## clean Mo(110), reaction Mo(C6H6)2 → C12H11Mo* + H* (by C-H scission) at a full inhibitor layer of bis(dimethylamino)dimethylsilane (bound by SiMe2(NMe2)2 → SiC6H17N2* + ½ H2; 2.0 per nm²), less one molecule per cell,, 1.54 nm² surface unit cell
r²SCAN+rVV10 results
remark: an unconfirmed saddle; its electronic state is in doubt; the inhibitors move aside, over an unknown barrier
net Bader charge of the reacting Mo atom at the TS: 0.29 e
net Bader charge of the reacting C atom at the TS: -0.39 e
net Bader charge of the reacting H atom at the TS: -0.17 e